DFT-HSE06 gives self-trapped holes (a peroxide at charge +2) in amorphous InGaZnO4 (on atoms within a few Å of an O site at the top of the valence band, originally bonded to Zn at 1.91 Å, In at 2.04 Å, In at 2.10 Å) (remark: a learned potential made the glass; not checked against measurements, and a related check on crystals missed; one site in one model) an E_c − ε(2+/0) of 1.55 eV and an ε(2+/0) − E_v of 0.92 eV.